First-principles data

Q: What does r²SCAN give for GaIn3Cu2 (No. 115)?
A: The atomic volume is 19.6 Å³ per atom.

Task: estimate the r²SCAN result for AgCuNi2N (No. 123).
Answer: atomic volume 11.2 Å³ per atom

Q: What does r²SCAN give for PdRhLaSbAs (No. 129)?
A: The atomic volume is 20.7 Å³ per atom.

Task: estimate the r²SCAN result for Al4Ag4Sr3 (No. 217).
Answer: atomic volume 24.3 Å³ per atom

Q: What does r²SCAN give for AgPd3S4 (P42/m)?
A: The atomic volume is 18.3 Å³ per atom.

Q: What does r²SCAN give for ZnIn5 (P-6m2)?
A: The atomic volume is 24.6 Å³ per atom.

Task: estimate the r²SCAN result for Au5Mg6 (No. 71).
Answer: atomic volume 18.6 Å³ per atom

Task: estimate the r²SCAN+rVV10 result for RhLiRb2Cl6 (No. 164).
Answer: atomic volume 24.4 Å³ per atom